Calculated properties

InGaZnO4 in the amorphous state, O atom (neighbours Ga at 1.84 Å (which has 4 O), Zn at 2.00 Å (4 O), In at 2.09 Å (4 O); 2.84 Å from the defect) at an O vacancy (charge +1; the missing O was bonded to 2 In and 1 Ga; nearest metals In at 1.7 Å, Ga at 1.9 Å, In at 2.3 Å, Ga at 3.7 Å and Ga at 3.7 Å) / DFT-r2SCAN (remark: a learned potential made the glass; this form is never the stable one in HSE06) / atomic s spin population ρs in the PAW sphere 0.002 electrons / p-electron spin moment of the atom within its PAW sphere 0.043 electrons